According to optB88-vdW, a neutral gold self-interstitial in intermetallic Sc5Rh2Au (Fmmm) (32-atom supercell, referenced to the pure elements) (remark: doubtful: it includes the strain energy of another functional's geometry) has a formation energy E_f of 0.57 eV.
At the DFT-PBEsol level, the neutral hydrogen interstitial in hafnium titanium carbide (HfTi3C2) (P6_3/mmc) (48-atom supercell, referenced to the pure elements) shows a formation energy E_f of -0.77 eV.